We ran ωB97X-D3(BJ) on the gas-phase formation of TiH2(CH3)Cl and HCl from TiH(CH3)Cl2 and H2 by protonolysis and found that its length of the new titanium–hydrogen bond in the first reaction product is 1.69 Å, its Mayer bond index for the Ti-H bond formed in the first product is 0.97, its net atomic charge of Ti in the first product by Hirshfeld partitioning is 0.51 e, its length of the newly formed H–Cl bond in the second product is 1.28 Å and its Mayer's bond order for the new hydrogen-chlorine bond in the second-listed product is 0.99.